{"formula": "adsorbed iridium cluster of 4 atoms on clean α-MoO3(010)", "case": "unreacted with the surface", "xc": "r2SCAN+rVV10", "remark": "this method missed its lab check; an atom lies within the surface; rests on an intact structure that is metastable against reacting with the surface", "energy of the heaped or upright form less the flat-lying form [eV]": 0.01}